SrBi (P6_3/mmc) / r2SCAN, for the best-conducting or the mean polarisation / threshold energy for interband transitions to give ε″ = 1 (most conductive or averaged polarisation) 1.95 eV / lowest plasmon energy (best-conducting or mean polarization) 3.29 eV
Ca2Ge (P6_3/mmc) / r2SCAN+rVV10, for the best-conducting or the mean polarisation / threshold energy for interband transitions to give ε″ = 1 (most conductive or averaged polarisation) 0.35 eV
PbZrBr2 (P-3m1) / r2SCAN+rVV10, for the best-conducting or the mean polarisation / threshold energy for interband transitions to give ε″ = 1 (most conductive or averaged polarisation) 0.58 eV / lowest plasmon energy (best-conducting or mean polarization) 1.34 eV
CaAu3P2 (P63/mmc) / r2SCAN+rVV10, for the best-conducting or the mean polarisation / threshold energy for interband transitions to give ε″ = 1 (most conductive or averaged polarisation) 0.39 eV / lowest plasmon energy (best-conducting or mean polarization) 1.84 eV
Li3CuCl2 (P4/nmm) / r2SCAN, for the best-conducting or the mean polarisation / threshold energy for interband transitions to give ε″ = 1 (most conductive or averaged polarisation) 0.67 eV
2H-NbSe2 / r2SCAN, for the best-conducting or the mean polarisation / threshold energy for interband transitions to give ε″ = 1 (most conductive or averaged polarisation) 0.96 eV
ZrBrClF (P2_1/m) / r2SCAN, for the best-conducting or the mean polarisation / threshold energy for interband transitions to give ε″ = 1 (most conductive or averaged polarisation) 0.37 eV / lowest plasmon energy (best-conducting or mean polarization) 2.50 eV
Rb6HCl3 (P3m1) / r2SCAN, for the best-conducting or the mean polarisation / threshold energy for interband transitions to give ε″ = 1 (most conductive or averaged polarisation) 4.69 eV / lowest plasmon energy (best-conducting or mean polarization) 1.60 eV
K3H2 (P-3m1) / r2SCAN, for the best-conducting or the mean polarisation / threshold energy for interband transitions to give ε″ = 1 (most conductive or averaged polarisation) 3.77 eV / lowest plasmon energy (best-conducting or mean polarization) 1.60 eV
Ta2WTe6 (P3m1) / r2SCAN, for the best-conducting or the mean polarisation / threshold energy for interband transitions to give ε″ = 1 (most conductive or averaged polarisation) 0.53 eV / lowest plasmon energy (best-conducting or mean polarization) 19.19 eV
Lu2PtCO2 (Immm) / r2SCAN+rVV10, for the best-conducting or the mean polarisation / threshold energy for interband transitions to give ε″ = 1 (most conductive or averaged polarisation) 2.52 eV / lowest plasmon energy (best-conducting or mean polarization) 3.33 eV
LiYI3 (P6322) / r2SCAN+rVV10, for the best-conducting or the mean polarisation / threshold energy for interband transitions to give ε″ = 1 (most conductive or averaged polarisation) 4.54 eV / lowest plasmon energy (best-conducting or mean polarization) 1.76 eV
Mg2SbN (P6_3/mmc) / r2SCAN+rVV10, for the best-conducting or the mean polarisation / threshold energy for interband transitions to give ε″ = 1 (most conductive or averaged polarisation) 0.86 eV
NaW2O2Br6 (Immm) / r2SCAN, for the best-conducting or the mean polarisation / threshold energy for interband transitions to give ε″ = 1 (most conductive or averaged polarisation) 1.81 eV / lowest plasmon energy (best-conducting or mean polarization) 1.24 eV
SrZn2Sb2 (P-3m1) / r2SCAN+rVV10, for the best-conducting or the mean polarisation / threshold energy for interband transitions to give ε″ = 1 (most conductive or averaged polarisation) 1.09 eV
PbZn2S2 (P3m1), wavelength: 555, thickness: 200 / PBEsol, for the best-conducting or the mean polarisation / threshold energy for interband transitions to give ε″ = 1 (most conductive or averaged polarisation) 0.31 eV
CsScBr3 (P6_3/mmc) / r2SCAN+rVV10, for the best-conducting or the mean polarisation / threshold energy for interband transitions to give ε″ = 1 (most conductive or averaged polarisation) 0.33 eV / lowest plasmon energy (best-conducting or mean polarization) 1.71 eV
OsIrBeB2 (P4/nmm), wavelength: 633, thickness: 10 / r2SCAN, for the best-conducting or the mean polarisation / threshold energy for interband transitions to give ε″ = 1 (most conductive or averaged polarisation) 0.45 eV
NaYI3 (P6_322) / r2SCAN+rVV10, for the best-conducting or the mean polarisation / threshold energy for interband transitions to give ε″ = 1 (most conductive or averaged polarisation) 4.66 eV / lowest plasmon energy (best-conducting or mean polarization) 1.73 eV
Sr2N (R-3m) / r2SCAN, for the best-conducting or the mean polarisation / threshold energy for interband transitions to give ε″ = 1 (most conductive or averaged polarisation) 1.57 eV / lowest plasmon energy (best-conducting or mean polarization) 1.28 eV
Ba2N (R-3m) / r2SCAN, for the best-conducting or the mean polarisation / threshold energy for interband transitions to give ε″ = 1 (most conductive or averaged polarisation) 0.33 eV / lowest plasmon energy (best-conducting or mean polarization) 8.31 eV
rock-salt CdTe (Fm-3m) / r2SCAN+rVV10, for the best-conducting or the mean polarisation / threshold energy for interband transitions to give ε″ = 1 (most conductive or averaged polarisation) 1.84 eV / lowest plasmon energy (best-conducting or mean polarization) 0.90 eV
NaAu (Pm-3m) / r2SCAN, for the best-conducting or the mean polarisation / threshold energy for interband transitions to give ε″ = 1 (most conductive or averaged polarisation) 1.36 eV / lowest plasmon energy (best-conducting or mean polarization) 1.09 eV
MgNiN (P-6m2) / r2SCAN+rVV10, for the best-conducting or the mean polarisation / threshold energy for interband transitions to give ε″ = 1 (most conductive or averaged polarisation) 0.52 eV / lowest plasmon energy (best-conducting or mean polarization) 7.10 eV
RbAu2 (P6/mmm) / r2SCAN+rVV10, for the best-conducting or the mean polarisation / threshold energy for interband transitions to give ε″ = 1 (most conductive or averaged polarisation) 1.68 eV / lowest plasmon energy (best-conducting or mean polarization) 1.53 eV
RbHgCl (P4/nmm) / r2SCAN+rVV10, for the best-conducting or the mean polarisation / threshold energy for interband transitions to give ε″ = 1 (most conductive or averaged polarisation) 2.29 eV
Li2PtP (R3m) / r2SCAN, for the best-conducting or the mean polarisation / threshold energy for interband transitions to give ε″ = 1 (most conductive or averaged polarisation) 0.79 eV
rock-salt SnSb (Fm-3m) / r2SCAN, for the best-conducting or the mean polarisation / threshold energy for interband transitions to give ε″ = 1 (most conductive or averaged polarisation) 0.60 eV / lowest plasmon energy (best-conducting or mean polarization) 4.99 eV